Simulation summary

With optB86b-vdW, we obtain for a neutral N-site vacancy in WVN2 in Imm2, no. 44 (32-atom cell, μ_i = μ_i(pure element)) (remark: doubtful: it includes the strain energy of another functional's geometry) a formation energy of 2.48 eV.
Calculations on a neutral Mg-site vacancy in rock salt MgSe (54-atom simulation cell, Se-rich chemical potentials) with GGA-PBE yield a formation energy of 1.60 eV.
With SevenNet-l3i5 (machine-learned potential), we obtain for a neutral O-site vacancy (site 2 of 2) in ZrHfGe2O8 in C2, no. 5 (24-atom cell, μ_i = μ_i(pure element)) a formation energy of 3.78 eV.
Calculations on a neutral Te-on-Se antisite defect (next to 1 Bi and 2 Sb) in Bi3Sb3Se4Te5 in P1, no. 1 (30-atom cell, μ_i = μ_i(pure element)) with r²SCAN+D3(BJ) yield a formation energy of 0.17 eV.
Calculations on the neutral C self-interstitial in Ge7C in C2/m, no. 12 (32-atom simulation cell, C-rich chemical potentials) with PET-OMat-S (machine-learned potential) yield a formation energy of 2.33 eV.
Calculations on a neutral Ag-on-Ir antisite defect (next to 2 Ag, 2 Ir, 4 Mo and 4 W) in Ag3Ir3Mo2W4 in Pm, no. 6 (24-atom cell, μ_i = μ_i(pure element)) with GGA-PBEsol yield a formation energy of 1.89 eV.
With r²SCAN+D3(BJ), we obtain for a neutral Mo-site vacancy (site 1 of 2) in Mo2W2S7Te in P3m1, no. 156 (36-atom cell, μ_i = μ_i(pure element)) a formation energy of 6.48 eV.
With GGA-PBEsol, we obtain for a neutral Ta-on-Si antisite (next to 3 Nb, 9 Si and 2 Ta) in Ta2NbSi6 in C222 (36-atom cell, from the pure elements) a formation energy of 2.29 eV.